Simulation summary

r2SCAN ΔSCF gives a vacancy–H defect pair (V_Ga–H_i) in Ga1 In1 O4 Zn1 (space group P2/m) (Ga and Zn ordered in rows, charge -2, atom: O with 1 Ga at 1.81 Å and 2 Zn at 1.90 to 2.02 Å, 2.1 Å from the defect) (remark: such values missed their lab check) an O 1s XPS chemical shift vs. the equivalent site in the defect-free crystal of -1.75 eV, an O 1s XPS chemical shift vs. the mean of all oxygen sites in the defect-free crystal of -1.49 eV, an initial-state contribution to the O 1s core-level shift relative to the same site in the perfect crystal of -1.75 eV and a ΔE_B(O 1s) due to final-state effects (vs. the same site in the pristine host) of 0.00 eV.